Computed values

compound, space group, system, experimental value, theory, result
monoclinic GaAlS3, Cc, +1% [001] uniaxial strain, -, HSE06, calculated min. direct gap 3.338 eV
trigonal HgZn3Se2Te2, P3m1, -, -, M06-SX, calculated min. direct gap 0.539 eV
β-white P, -, at p = 1.5 GPa, "P (fibrous red phosphorus, P-1) at ambient pressure: band gap = 1.9 eV", HSE06+D3(BJ), calculated min. direct gap 2.882 eV
MgCd3Te4, P3m1, -, -, GW (G0W0 from r²SCAN), calculated min. direct gap 2.075 eV
tetragonal Rb2HgGeSe4, I-42m, under biaxial strain of -0.5% in the (100) plane, -, M06-SX, calculated min. direct gap 2.942 eV
tetragonal CsPbCl3, I4/mcm, same cell size and shape as CsPbBr3, -, DD-r²SCANH, calculated min. direct gap 4.408 eV
rhombohedral CeOHI, R-3m, -, -, TASK, calculated min. direct gap 0.897 eV
tetragonal Cd2GeS4, I-42m, -, -, HSE06, calculated min. direct gap 3.168 eV; reciprocal of the direction-averaged inverse hole effective mass 0.837 mₑ
rhombohedral KNa2BiBr6, R3, under biaxial strain of +0.8% in the (0001) plane, -, HISS, calculated min. direct gap 4.899 eV; ΔE vs. the undeformed cell 0.324 meV/atom; average in-plane stress (tensile positive) 0.188 GPa
cubic LiCaCoH6, F-43m, -, -, LDA, calculated min. direct gap 1.842 eV
AuPS2, Cm, -, -, r²SCAN+D3(BJ), calculated min. direct gap 0.919 eV
monoclinic La4Si3GeO14, Pm, same cell size and shape as Y4Si3GeO14, -, DD-r²SCANH, calculated min. direct gap 7.883 eV
monoclinic HfPt3S3Se5, Pm, -, -, HSE06+D3(BJ), calculated min. direct gap 0.896 eV; reciprocal of the direction-averaged inverse hole effective mass 0.564 mₑ
triclinic I8BrCl3, P1, under biaxial strain of -2.25% in the (100) plane, -, optB86b-vdW, calculated min. direct gap 1.435 eV
CoIr3Sb4S4, R3, -, -, DD-r²SCANH, calculated min. direct gap 1.885 eV
tetragonal ordered ZnS0.8Te0.2, I-4m2, -, -, DSH, calculated min. direct gap 2.611 eV